Simulation summary

We ran DFT-LDA on Na₂TlPS₄(100) (#121) (3.5 Å film) and found that its ionization potential is 5.51 eV.
When the point defect S_P (site 5 of 8) in In₇GaP₈ (#8) (1 in 16) is calculated with HSE, the substitution energy is 0.41 eV.
When Al5As2Sb3 (Cm) is calculated with r²SCAN+rVV10 (remark: doubtful: it includes the strain energy of another functional's geometry), the formation energy is -0.35 eV per atom.
We ran WC on Sc₃SnS₂ (#12) and found that its calculated band gap is 0.00 eV.
We ran GGA-PBEsol on the point defect Va_Si⁰ in LiTiIrSi (#216) (64-atom cell) and found that its calculated widest gap near the Fermi level is 0.227 eV and its calculated gap between filled and empty levels is 0.000 eV.
We ran HSE on Ga₂BAs₂Sb(100) (#44) (9.7 Å film) and found that its electron affinity is 4.06 eV.
When the (101) surface of Pt4Pd5Ge4 (I4/m) (3.7 Å film) is calculated with GGA-PBEsol, the density of states within about 0.2 eV of the Fermi level is 0.591 states/eV per atom.
When the point defect Cu_Pd in Nb₆VPd (#139) (1 in 4) is calculated with HSE, the density of states within about 0.4 eV of the Fermi level is 0.808 states/eV per atom.
We ran rVV10 on Bi6O3GeS5 (Cm) (close pair) and found that its calculated gap between filled and empty levels is 0.086 eV.
We ran TASK on Mg₃Pt₇(100) (#12) (6.9 Å film) and found that its density of states within about 0.2 eV of the Fermi level is 0.623 states/eV per atom.
We ran PET-OMat-S (machine-learned potential) on Mg2CuInS4 (I-42m) and found that its elastic constant C44 is 31.72 GPa, its Poisson's ratio (Hill average) is 0.333, its longitudinal speed of sound in a polycrystal is 5.210 km/s, its transverse speed of sound in a polycrystal is 2.606 km/s and its elastic Debye temperature is 308.8 K.
We ran DSH on NaBiF₆ (#148) and found that its calculated gap between filled and empty levels is 9.298 eV.
When the point defect La_Ca (next to 6 As and 6 Cu) in Ca₃Cu₂Ni₂As₄ (#164) (1 in 9) is calculated with HSE12s, the density of states within about 0.4 eV of the Fermi level is 0.278 states/eV per atom.
We ran r²SCAN on the point defect O_N (next to 1 B) in La₂YNi₂B₂N₃ (#139) (1 in 15) and found that its lattice constant a is 3.646 Å, its lattice constant c is 20.11 Å, its mean distance from the doped site to its nearest neighbour is 1.518 Å and its change in volume per atom is 0.076 %.
When the point defect Si_In (site 3 of 6) in a sheet of In₆Ga₂TeSe₇ (1 in 12) is calculated with r²SCAN (remark: doubtful), the work function is 3.80 eV.
When the point defect I_Te in Cs₂PbTe₂ (#15) (1 in 12) is calculated with r²SCAN+rVV10, the net spin moment of the cell is 1 μB and the largest spin moment on one atom is 0.274 μB.
When ScZn₂(101̄0) (#194) (4.5 Å film) is calculated with r²SCAN+rVV10, the density of states within about 0.2 eV of the Fermi level is 0.856 states/eV per atom.
When the point defect Va_Ta⁰ in TiTaFeCo (#216) (32-atom cell) is calculated with r²SCAN (remark: doubtful), the mean outward shift of the defect site's first shell of neighbours is 0.094 Å and the largest shift of a host atom is 0.131 Å.
When Sr3Sn2O7 (Cmcm) is calculated with HSE, the calculated widest gap near the Fermi level is 4.111 eV and the calculated gap between filled and empty levels is 4.111 eV.
We ran GGA-PBEsol on Ba₂AgCu (#26) and found that its density of states within about 0.4 eV of the Fermi level is 0.692 states/eV per atom.
When Al substituting for Ti (3-fold site) in Ti8C5 (R-3m) (1 in 16) is calculated with r²SCAN, the substitution energy is 0.98 eV.
When beta-PbO (Pbcm) is calculated with r²SCAN+D3(BJ), the mean electron effective mass is 0.34 electron masses.
We ran GGA-PBEsol on Sc₆Te₂Se(010) (#12) (7.6 Å film) and found that its density of states within about 0.2 eV of the Fermi level is 1.202 states/eV per atom.
When ScTi₇As₈ (#8) is calculated with GGA-PBEsol, the density of states within about 0.4 eV of the Fermi level is 0.497 states/eV per atom and the energy of mixing from ScAs and TiAs in the P63/mmc structure is 9.355 meV/atom.
When CoPd (#51) is calculated with GGA-PBEsol, the volume is 12.7 Å³ per atom.
When the point defect Va_F⁰ in HfAsO₄F (#12) (28-atom cell) is calculated with HSE, the mean outward shift of the defect site's first shell of neighbours is -0.203 Å and the largest shift of a host atom is 0.986 Å.
We ran GGA-PBEsol on Cs₂Rh₂NiS₄(110) (#69) (7.6 Å film) and found that its surface energy is 0.84 J/m².
We ran N12 on Hf substituting for In (site 2 of 2) in In3Te4 (R-3m) (1 in 12) (remark: doubtful: it includes the strain energy of another functional's geometry) and found that its substitution energy is -0.84 eV.
We ran TASK on Ca₅MgS₆(010) (#12) (17.7 Å film) and found that its ionization potential is 4.41 eV.
When a slab cut parallel to the (0001) plane of Au₈AgZn₆ (about 11 Å thick (on the ordered crystal's own axes)) is calculated with GGA-PBEsol, the density of states within about 0.2 eV of the Fermi level is 0.299 states/eV per atom.
We ran HSE on the point defect Va_Sc⁰ in ScCr₂AlO₆ (#146) (40-atom cell) and found that its calculated widest gap near the Fermi level is 1.791 eV, its calculated gap between filled and empty levels is 1.230 eV, its net spin moment of the cell is 21 μB and its largest spin moment on one atom is 2.899 μB.
We ran HSE on a slab cut parallel to the (100) plane of Pt₅Ag₆ (about 9 Å thick ({211} on the underlying cubic axes), with Au for the outermost Pt) (remark: doubtful) and found that its work function is 4.73 eV.